Simulation summary

Task: estimate the r²SCAN ΔSCF result for a Ga atom (with a share of the trapped electrons; neighbours O at 1.91, 1.92 and 1.95 Å; nearest metal In at 2.66 Å; 1.57 Å from the defect) at an O vacancy holding one H (charge -1; as H on metal; the missing O was bonded to 1 In and 2 Ga; nearest metals Ga at 1.6 Å, In at 1.7 Å, Ga at 2.2 Å, Ga at 3.3 Å and In at 3.4 Å) in amorphous indium gallium oxide with an atomic In:Ga ratio of 1:5 (remark: not checked against measurements; a learned potential made the glass; metals trap two of the electrons, and in HSE06 such forms are almost never as stable as charge +1; includes a lasting rearrangement of the glass; without the cell's charged background, about 0.2 eV higher per unit of positive charge).
Answer: gallium 2p core-level binding energy minus its mean value in the film without defects -0.46 eV

Q: What does HSE06-D3(BJ)//r²SCAN+rVV10 give for the etch step (*O)3SiH + HF(g) + H2O(g) → (*O)2SiHF + *OH + H2O(g) (HF breaking the Si-O back bond, with H2O as the proton's relay) on α-cristobalite SiO2(101) with 4.9 × 10¹⁴ Si-H cm⁻² (1.63 nm² slab model) (remark: not checked against measurements; a better way to the gas may need less)?
A: The desorption energy E_des of the volatile product is 0.49 eV.

Task: estimate the r²SCAN on PBEsol geometries result for Ag randomly substituted for Al in CuAl2 (space group I4/mcm) (6.2 defects per 100 lattice sites, i.e. 9% of the Al sublattice).
Answer: g(EF), electronic density of states per atom at the Fermi level 0.33 states/(eV atom)

Task: estimate the LAK on r²SCAN geometries result for a Ga atom (neighbours O at 1.87, 1.92, 2.13 and 2.18 Å; H at 1.55 Å; nearest metal Ga at 2.87 Å; 1.55 Å from the defect) at an O vacancy holding one H (charge +1; as H on metal; the missing O was bonded to 2 In and 1 Ga; nearest metals Ga at 1.9 Å, In at 2.7 Å, Ga at 3.0 Å, Ga at 3.2 Å and In at 3.2 Å) in amorphous indium gallium oxide with an atomic In:Ga ratio of 1:2 (remark: such values missed their lab check; a learned potential made the glass).
Answer: ⁷¹Ga quadrupolar coupling constant C_Q -39.7 MHz and electric-field-gradient (EFG) asymmetry η 0.48

Q: What does HSE06 give for a defect pair of N at the O position and interstitial H in InGaZnO4 (space group P2/m) (cation-ordered model, O sublattice site surrounded by 2 Ga + 2 Zn at 2.03 Å on average, spin moment 1 μB at charge +1 and 0 μB at charge 0, higher-energy local minimum at charge +1) (remark: one charge is never the lowest (negative U); the pair isn't bound at some charges; such values missed their lab check)?
A: The 1D effective phonon energy ħΩ, charge +1, +1/0 CCD is 30 meV, the lattice relaxation energy in charge state 0, starting from the relaxed structure of charge state +1 is 0.76 eV, the SHR in charge state 0, from the geometry of charge state +1 is 18, the 1D effective phonon energy ħΩ, charge 0, +1/0 CCD is 34 meV and the PL band width W(0 K) for electron capture by the +1 state is 0.46 eV.

Q: What does r2SCAN give for As on Si's site next to vanadium (V, which isn't a vacancy) on Si's site in 4H-SiC (space group P63mc) (on the hexagonal site of Si and the quasi-cubic site of Si, net spin 1 μB at charge +1 and 2 μB at charge 0)?
A: The configuration coordinate displacement ΔQ for the +1/0 transition is 0.62 amu^½ Å and the maximum atomic displacement between charge states +1 and 0 is 0.06 Å.

Q: What does HSE06 at r²SCAN's lattice give for a defect pair of O at the P position and interstitial H in zinc blende GaP (space group F-43m) (charge 0, C3v symmetry, local vibrational mode: the 2nd highest of 4, shared by the defect's O and H, 2-fold degenerate) (remark: the cell may be too small)?
A: The harmonic vibrational frequency (64-site supercell, single k-point) is 502 cm^-1.

Task: estimate the r²SCAN ΔSCF result for a defect pair of N at the Se position and Ta at the W position in 2H-WSe2 (2H polytype, at the measured lattice, charge 0, atom: W with 1 N at 2.00 Å and 5 Se at 2.53 to 2.56 Å, 2.0 Å from the defect) (remark: such values missed their lab check, which had only other elements).
Answer: ΔEB(W 4f) relative to the perfect crystal 0.01 eV, initial-state term of ΔEB(W 4f) (defective minus perfect crystal) 0.02 eV and core-hole screening component of the tungsten 4f XPS chemical shift vs. the defect-free crystal -0.01 eV

Q: What does HSE06 give for substitutional Ti at the Si site near the interface between SiO2 and the polar faces of 4H-SiC (1.3 Å into the 4H-SiC from interface 2, the C face, (000-1), of 4H-SiC against SiO2, at a site bonded to 4 C, Fermi level at the VBM of 4H-SiC, against hcp Ti and Si) (remark: one site in one model; includes a wider rearrangement of the stack; not converged with the cell's size; its depth differs with its charge; a hybrid's energy for a metal is a doubtful reference; not checked against measurements)?
A: The E_form(q = -3) is 10.91 eV.

Task: estimate the r²SCAN on PBEsol geometries result for Pd randomly substituted for Cu in Cu (space group Fm-3m) (defect-to-lattice-site ratio 25.0:100).
Answer: rough proportion of the projected density of states (PDOS) at the Fermi energy due to copper 58 % and rough proportion of the projected density of states (PDOS) at the Fermi energy due to palladium 42 %

Task: estimate the r2SCAN result for an O atom (bonded to 3 In and 1 Ga at 1.98 to 2.19 Å) in amorphous indium gallium oxide with an atomic In:Ga ratio of 2:1 (non-defective cell, melt-quench realization 5) (remark: such values missed their lab check; a learned potential made the glass).
Answer: ¹⁷O NMR quadrupolar coupling parameter C_Q -2.15 MHz and electric-field-gradient (EFG) asymmetry η 0.04

Q: What does DD-r²SCAN give for a defect pair of Sc at the Ga position and interstitial F in wurtzite GaN (space group P63mc) (N↑ − N↓ equivalent to 1 μB at q = 0 and 0 μB at q = -1) (remark: one charge is never the lowest (negative U))?
A: The acceptor level (0/−) above Ev is 0.77 eV and the acceptor level (0/−) below Ec is 2.92 eV.

Task: estimate the r²SCAN ΔSCF on r²SCAN+rVV10 geometries result for an N atom (bonded to 2 C and Zr, and to Hf of the surface) of intact adsorbed ZrCp(NMe2)3 on a-HfO2 with OH coverage of 6.7 nm⁻² (surface coverage 0.84 nm⁻²) (remark: not checked against measurements; one small patch, and a learned potential made the glass; a bond of the surface opens).
Answer: N 1s core-level shift (CLS) vs. gas-phase CpZr(NMe2)3 N bonded to 2 C and Zr, mean of 3 alike atoms -0.23 eV, initial-state part of the N 1s shift (relative to N bonded to 2 C and Zr in gaseous ZrCp(NMe2)3, a mean over 3 such atoms) 0.58 eV and final-state (screening) part of the N 1s shift (relative to N bonded to 2 C and Zr in gaseous ZrCp(NMe2)3, a mean over 3 such atoms) -0.81 eV

Task: estimate the PBE0-D3(BJ)//ωB97X-D3(BJ) result for the gas-phase dissociative electron attachment e⁻ + Mn(iPr-amd)2 → Mn(iPr-amd) + iPr-amd⁻ (iPr-amd: N,N'-diisopropylacetamidinato) (remark: not checked against measurements).
Answer: 0 K thermochemical threshold energy 2.21 eV

Q: What does a mean-field microkinetic model on rev-vdW-DF2 (worse than guessing on published processes) give for thermal ALD of CuAl on Al/Cu-terminated η2-CuAl(001) (axes b < c < a) from [CuI]3, then Al(N(CH3)2)3, then H2 (doses: 10 Pa for 2 s then 100 Pa for 10 s then 100 Pa for 10 s, with 5 s purges) (remark: this model missed its lab check; growth may be false or begin too cold, as the functionals may put it too far downhill; growth from the precursor alone may be false; by-products leave only because the model's crowding weakens their binding; unlimited, CVD-like growth from an endless supply of gas, off the film's composition; the co-reactant alone keeps depositing its own metal)?
A: The net growth per cycle (GPC) of Al at 300 °C is 180000 atoms/nm² and the net growth per cycle (GPC) of Cu at 300 °C is 10000 atoms/nm².

Q: What does collision-limit rate theory on PBE0-D3(BJ)//ωB97X-D3(BJ) give for the gas-phase ligand exchange InH2Cl + BH3 → InH3 + BH2Cl (remark: not checked against measurements; no saddle was found, and the real rate may be far lower)?
A: The upper limit to log₁₀ k at 100 °C (high-pressure limit, k in cm³ molecule⁻¹ s⁻¹) is -12.6, the upper limit to log₁₀ k at 200 °C (high-pressure limit, k in cm³ molecule⁻¹ s⁻¹) is -11.9, the upper limit to log₁₀ k at 300 °C (high-pressure limit, k in cm³ molecule⁻¹ s⁻¹) is -11.4 and the upper limit to log₁₀ k at 400 °C (high-pressure limit, k in cm³ molecule⁻¹ s⁻¹) is -11.1.

Task: estimate the PBEsol on HSE06 geometries result for a defect pair of Hf at the Zr position and Nb at the Zr position in monoclinic ZrO2 (space group P21/c) (charge -1, spin 1, about C1 symmetry, nucleus: Nb with 7 O at 2.11 to 2.28 Å, part of the defect and with the most spin) (remark: transition-metal guests' couplings missed their lab check; the orbital term is left out, and may be large).
Answer: anisotropic hyperfine constant b of ⁹³Nb (A∥ = a + 2b) 23.9 MHz

Q: What does HSE06 give for tetragonal (P42/nmc) ZrO2 with Al on 3.12% of the cation sites and V on 3.12% of the cation sites (stress-free, one quasi-random Zr30AlVO64 cell) (remark: not checked against measurements)?
A: The calculated E_gap (counting any defect levels) is 4.02 eV.

Task: estimate the r²SCAN+rVV10 result for P42/nmc-phase Hf0.25Zr0.75O2 whose cation sites are 3.12% Mg and whose O sites are 1.56% vacant, the vacancies compensating the dopant (fully relaxed Zr24Hf7MgO63 supercell, one special quasi-random structure).
Answer: cell volume normalized per cation site 33.31 Å^3

Task: estimate the rev-vdW-DF2 result for the sublimation 1/2 Ga2(C5H9O2)2(C4H9)4(s) → GaC13H27O2(g) (C5H9O2 has SMILES [O-]CC1CCCO1, C4H9 has SMILES [CH2-]C(C)C) (hypothetical P-1 molecular crystal with the packing of its Al counterpart, primitive cell with Z = 1) (remark: this method missed its lab check on differences between like compounds; this functional's sublimation energies depend on the pseudopotentials).
Answer: static energy of sublimation ΔE_sub, phonons and molecular vibrations excluded 153.1 kJ mol⁻¹ and ΔH_subl at T = 298 K 148.8 kJ mol⁻¹

Q: What does HISS give for a Si dangling bond (backed by three Si, a centre of the Pb family) with N in place of the Si near the interface of SiO2 on fully strained Si0.75Ge0.25(110) (a∥ = a_Si) (in the Si0.75Ge0.25, 1.0 Å away from interface 1) (remark: one site in one model; not checked against measurements)?
A: The passivation reaction energy (negative if exothermic) exchanging atoms with N2 molecules and Si (Fermi level at mid-gap of Si0.75Ge0.25) is -1.23 eV.

Task: estimate the harmonic transition-state theory on rev-vdW-DF2 result for the reaction CHCHCCHCHC* → CHCHCCHCH* + C* on Rh(100) (remark: this method missed its lab check on barriers).
Answer: log10 of the forward rate constant in s⁻¹ at 200 °C 5.7, log10 of the forward rate constant in s⁻¹ at 300 °C 7.0, log10 of the forward rate constant in s⁻¹ at 400 °C 7.9 and common logarithm of the rate constant of the back reaction in s⁻¹ per site, at 300 °C and unit coverages 0.7

Task: estimate the PBEsol on HSE06 geometries result for F on O's site next to F on O's site in α-quartz GeO2 (space group P3121) (charge -1, spin 1/2, about C1 symmetry, nucleus: O with 2 Ge at 1.72 to 1.81 Å, 3.96 Å from the atom with the most spin) (remark: this charge is never the stable one).
Answer: Fermi contact hyperfine coupling a_iso of ¹⁷O -85.8 MHz, anisotropic ¹⁷O hyperfine coupling constant b (A∥ = a + 2b) -8.31 MHz, ¹⁷O quadrupolar coupling constant CQ -7.38 MHz and spin density integrated over the atom's Voronoi cell 0.061 electrons

Task: estimate the transition-state theory on r²SCAN+rVV10 result for the reaction O-H* + O-Mg(OH)* → (O)2Mg* + H2O (condensation; following O-H* + MgCp2 → O-Mg(C5H5)* + CpH and then O-Mg(C5H5)* + H2O → O-Mg(OH)* + CpH; the grafted Mg is bonded to one O and two OH of the surface) on hydroxylated α-Al2O3(0001) surface bearing 15.3 bridging OH per nm² (lateral cell size 1.37 nm²) (remark: not checked against measurements; the products lie above the transition state).
Answer: log₁₀ k at 100 °C (barrier crossing, k in s⁻¹) 9.8, log₁₀ k at 200 °C (barrier crossing, k in s⁻¹) 10.4, log₁₀ k at 300 °C (barrier crossing, k in s⁻¹) 10.8 and log₁₀ k at 400 °C (barrier crossing, k in s⁻¹) 11.1

Q: What does r²SCAN on r²SCAN+rVV10 geometries give for an O atom (bonded to Ru; one of 2 alike) of intact adsorbed RuO4 on bare (101) surface of anatase TiO2 (surface coverage 0.86 nm⁻²) (remark: less sure, as electrons probably drifted into a level that the hole pulls down)?
A: The final-state partial charge on O from Bader analysis, including the charge of the core hole is -0.36 e and the number of electrons gained by the adsorbate on core-hole formation from Bader analysis, which overestimates the charge transfer is 0.51.

Task: estimate the DD-PBE0 on HSE06 geometries result for Y on Si's site in zinc-blende SiGe (space group F-43m) (an ordered alloy, charge 0, spin 1/2, about Cs symmetry, nucleus: Si with 4 Ge at 2.38 to 2.41 Å, 5.28 Å from the atom with the most spin, mean of 2 alike) (remark: sensitive to the k-mesh; the isotropic part lacks core polarization).
Answer: isotropic part of the ²⁹Si hyperfine tensor -5.50 MHz and anisotropic ²⁹Si hyperfine constant b (A∥ = a + 2b) -0.65 MHz

Q: What does HSE06 + transition-state theory with a kT/h prefactor give for a normal Si-Si bond close to the Si(001)/SiO2 interface in model 2 (1.9 Å into the Si from interface 1, total charge 0, reaction: Si-Si + HCl → Si-Cl + H-Si) (remark: one path at one site in one model; not checked against measurements)?
A: The log10(kf/s⁻¹) with zero-point energy correction at 125 °C is 2.3, the log10(kf/s⁻¹) with zero-point energy correction at 400 °C is 6.8, the zero-point-corrected log10 of the reverse reaction rate in s⁻¹ at 125 °C is -5.1 and the zero-point-corrected log10 of the reverse reaction rate in s⁻¹ at 400 °C is 2.5.

Q: What does HSE06 ΔSCF on r²SCAN+rVV10 geometries give for an F atom (bonded to Mo; one of 2 alike) of intact adsorbed MoF6 on bare MgO(100) (coverage 0.71 per nm²) (remark: not checked against measurements; a bond of the surface opens; less sure, as electrons probably drifted into a level that the hole pulls down)?
A: The F 1s XPS chemical shift referenced to the F atom bonded to Mo in the free MoF6 molecule is -3.79 eV.

Task: estimate the transition-state theory on RPBE with r²SCAN+rVV10's prefactor result for a single Ir adatom on Ag(110) (remark: the same calculation in r2SCAN+rVV10 missed its lab check on barriers; the adatom is metastable, as it's lower once it enters or rearranges the surface; functionals disagree on its spin).
Answer: per-path rate constant for hopping in the direction with the second-lowest barrier at 25 °C 7.3e-17 s⁻¹, per-path rate constant for hopping in the direction with the second-lowest barrier at 100 °C 4.2e-11 s⁻¹, per-path rate constant for hopping in the direction with the second-lowest barrier at 250 °C 0.00016 s⁻¹ and per-path rate constant for hopping in the direction with the second-lowest barrier at 400 °C 0.68 s⁻¹

Task: estimate the RPBE//rev-vdW-DF2 result for Ni(cyclo[C(CHCH3)CHCHCHCH])(EtCp) adsorbed on Ni/Si-terminated NiSi(010) (axes b < a < c) (remark: the same calculation in rev-vdW-DF2 missed its lab check; an adsorbate's ring lies on the surface, and has nearly left its metal; may include a sideways shift of the top layer, which this method favours).
Answer: reaction energy of formation from solid nickel, gaseous CH4 and gaseous H2 16.48 eV

Q: What does r²SCAN+rVV10 give for P42/nmc Hf0.5Zr0.5O2 containing 12.5 cation% La, 6.25 cation% Ti and compensating vacancies on 3.12% of O sites (fully relaxed Hf13Zr13La4Ti2O62 supercell, one special quasi-random structure) (remark: the tetragonal cell is distorted, and is tetragonal only on average)?
A: The volumetric mass density is 7.763 g cm⁻³ and the effective polar-mode frequency is 268 cm^-1.

Q: What does r²SCAN+rVV10 give for polar orthorhombic (Pca21) Hf0.5Zr0.5O2 with Ca on 3.12% of the cation sites and Ta on 6.25% of the cation sites (stress-free, one quasi-random Zr15Hf14Ta2CaO64 cell, lowest unconstrained path found for polarization reversal in 32 formula units)?
A: The transition-state volume per cation is 33.23 Å^3 and the calculated E_gap (at the transition state) is 4.25 eV.